Calculated properties

amorphous mixed oxide of indium, gallium and zinc in the atomic proportions 3:2:1, O atom (bonded to 3 In and 1 Zn; 2.53 Å from the defect) at an O vacancy holding two H (charge +2; as one H on metal and a hydroxyl; the missing O was bonded to 2 In and 1 Ga; nearest metals In at 2.0 Å, In at 2.1 Å, Ga at 2.8 Å, Ga at 3.0 Å and Ga at 3.4 Å) by LAK on r2SCAN geometries (remark: such values missed their lab check; a learned potential made the glass) → C_Q(¹⁷O) 2.74 MHz